ThIr2 in Fd-3m, (100) surface, slab: large
functional: DFT (r2SCAN)
O adsorption energy (r2SCAN): -2.16 eV
r²SCAN adsorption energy of CO: -3.34 eV
r2SCAN adsorption energy of O relative to that of CO: 1.18 eV

TaNb3 in Fm-3m, (110) surface
functional: DFT (r2SCAN)
O adsorption energy (r2SCAN): -2.652 eV

Pd3Pt2Sb(131) surface in Cmmm, No. 65
functional: DFT (r2SCAN)
O adsorption energy (r2SCAN): 1.39 eV
r²SCAN adsorption energy of OOH: 3.74 eV
r2SCAN adsorption energy of O relative to that of OOH: -2.35 eV

Ta2Ir3B5(101) surface in Imm2, No. 44
functional: DFT (r2SCAN)
O adsorption energy (r2SCAN): -0.94 eV
C adsorption energy (r2SCAN): 1.88 eV
r2SCAN adsorption energy of C relative to that of O: 2.822 eV